Simulation summary

* BaMg₂Sb₂(101̄1) (P3̄m1): r2SCAN surface energy 0.40 J/m2
* ZrVW(211) (Imma): r2SCAN surface energy 2.56 J/m2
* Sc₄SbS₃(101̄6) (P6₃/mmc): r2SCAN+rVV10 surface energy 1.12 J/m2
* HfZr₄N(310) (C2/c): r2SCAN surface energy 2.03 J/m2
* Sc₆Cu₂O(111̄) (P2₁/c): r2SCAN surface energy 1.58 J/m2
* Ba2Sn3S8 (C2/m), (111) surface: r2SCAN surface energy 0.30 J/m2
* Nb2CuSi2 (Immm), (112) surface: r2SCAN surface energy 1.93 J/m2
* La2Sn2O7 (Fd-3m), (331) surface: r2SCAN (remark: may be polar) surface energy 1.42 J/m2